First-principles data

At the DFT-HSE06 level, rhombohedral AgCuCl6 in R-3, #148 (remark: doubtful) shows a calculated bandgap energy of 0.34 eV.